Formula & System & Functional & Remark & Result \\
\hline
TiSi$_{2}$(001) (Strukturbericht C54, clean surface) & surface Ti atom (bonded to H and 7 Si, and to C and Ga of the adsorbate; level with the adsorbate-free surface's top heavy atom) beside reacted GaEt3 (split into C4H10Ga (on Si and Ti) and C2H5 (on Si and Ti)), coverage 0.64 per nm² & r²SCAN ΔSCF on r²SCAN+rVV10 geometries & its lab check passed, but had no case like this; the thin slab distorts; the surface is metastable, as it has a lower form; other products may be lower & XPS chemical shift of Ti 2p3/2 from the substrate component 0.48 eV; initial-state Ti 2p3/2 chemical shift referenced to the substrate signal 0.85 eV; final-state contribution to the Ti 2p3/2 core-level shift relative to the substrate peak -0.37 eV \\
bare TiN(100) surface & surface Ti atom (bonded to 5 N, and to O of the adsorbate; 0.1 Å below the adsorbate-free surface's top heavy atom; one of 2 alike) beside reacted hexafluoroacetylacetone (enol) (split into C5H2F5O2 (on Ti) and F (on Ti)), coverage 0.86 per nm² & r²SCAN ΔSCF on r²SCAN+rVV10 geometries & its lab check passed, but had no case like this; other products may be lower & XPS chemical shift of Ti 2p3/2 from the substrate component 0.18 eV; initial-state Ti 2p3/2 chemical shift referenced to the substrate signal 0.25 eV; final-state contribution to the Ti 2p3/2 core-level shift relative to the substrate peak -0.07 eV \\
hydroxylated anatase TiO$_{2}$(001) surface (4.7 terminal OH/nm²) & surface Ti atom (bonded to 5 O; 1.7 Å below the surface's top heavy atom; one of 9 alike) & HSE06 ΔSCF on r²SCAN+rVV10 geometries & the real surface's full reconstruction is left out; less sure for a transition metal in a compound & XPS chemical shift of Ti 2p3/2 from the substrate component -0.40 eV \\